formula	symmetry	case	functional	remark	result
C6H16Al2Cl4N2	No. 2	under 1.5 GPa	r²SCAN+D3(BJ)	-	electron band mass 0.85 m_0
Bi2Se	No. 164	[11-20]–[1-100] shear strain: +2.25%	r²SCAN+D3(BJ)	doubtful: the k-mesh, or the interpolation on it, may be too coarse	E(ε) − E(0) 1.414 meV/atom; shear stress 0.637 GPa
ZrCrSb	Pnma	-	DFT (r2SCAN)	-	formation enthalpy -0.47 eV per atom
Fe2Pd9Bi	I4/mmm	at 10 GPa	DFT (PBEsol)	not the ground state	relative volume change -4.734 %